HSE06 gives WRuGe2 (space group Fm-3m) a density of states N(E) averaged over approximately EF ± 0.2 eV of 0.975 states/eV per atom and a Fermi velocity averaged over the Fermi surface of 4.170 10⁵ m/s.
MACE-MPA-0 (machine-learned potential) gives Nb5Te4 (space group I4/m) an enthalpy of formation of -0.40 eV atom⁻¹.
PBEsol gives the (11-20) surface plane of Al4Cu2Ni3Pt (space group P3m1) (4.0 Å thick) a work function φ of 4.66 eV.
PBEsol predicts that the (001) surface plane of InAg2 (space group Cmcm) (4.8 Å thick) has a specific surface energy of 0.75 J m-2.
HSE06 gives PdRu6Nb5 (space group Immm) (remark: doubtful: it includes the strain energy of another functional's geometry) an enthalpy of formation of -0.40 eV atom⁻¹.
HSE06 gives K3BP2 (space group C2/c) a computed lowest direct band-gap energy E_dir of 2.635 eV.
HSE06 predicts that the Lu_U defect in FeUC2 (space group P4/nmm) (site fraction 1/8) has a density of states N(E) averaged over approximately EF ± 0.4 eV of 0.408 states/eV per atom.
HSE06 predicts that the Au_Ni defect in NiV (space group P4/nmm) (site fraction 1/16) has a ΔE_sub of 0.69 eV.
LDA predicts that a sheet of InGa3TeSe3 (space group Cm) (2 layers) has a directional harmonic mean hole mass ⟨1/mh*⟩⁻¹ of 0.232 m_0.
AM05 gives the V_W^0 defect (next to 2 Ge and 8 Si) in MoW3GeSi7 (space group Imm2) (36-site supercell) a density of states N(E) averaged over approximately EF ± 0.4 eV of 0.139 states/eV per atom.
r2SCAN+D3(BJ)-ATM gives the (010) surface of Ta5Pt (space group Cmmm) (20.2 Å film) a computed E_gap of 0.00 eV.
EAM (force field) gives AlCo2Fe2 (space group R-3m) a bulk modulus B0 of 152 GPa.
PBEsol predicts that the As_N defect (next to 2 Ga and 2 In) in Ga4InN5 (space group Imm2) (site fraction 1/15) has a ΔE_sub of 2.54 eV.
PET-OMAD-S (machine-learned potential) predicts that ScPd2In2 (space group P-3m1) has a Voigt–Reuss–Hill shear modulus of 42.14 GPa, an E_VRH of 111.2 GPa, a single-crystal elastic constant C11 of 151.3 GPa, a single-crystal elastic constant C12 of 76.75 GPa, a single-crystal elastic constant C13 of 64.58 GPa and a single-crystal elastic constant C33 of 221.8 GPa.
PBEsol gives Co2C (space group Pnnm) a density of states N(E) averaged over approximately EF ± 0.4 eV of 1.030 states/eV per atom.
BEEF-vdW gives the Ru_Ti defect in Au4Ti (space group C2/m) (site fraction 1/6) (remark: doubtful: it includes the strain energy of another functional's geometry) a ΔE_sub of 2.77 eV.